| compound | symmetry | functional | remark | formation energy from the elements [eV/atom] |
|---|---|---|---|---|
| PbCd2ZnSe4 | P1 | PET-OMat-S (machine-learned potential) | - | -0.5 |
| tetragonal Mg-Zr-Ag compound Mg₄ZrAg₅ | P4/mmm, no. 123 | r2SCAN+rVV10 | doubtful: it includes the strain energy of another functional's geometry | -0.2 |
| rhombohedral ordered Li₀.₅Na₀.₅PbCl₃ | R3, no. 146 | LDA | - | -1.6 |
| orthorhombic MgBe₃S₃Se | Pmm2, no. 25 | HSE06 | - | -1.2 |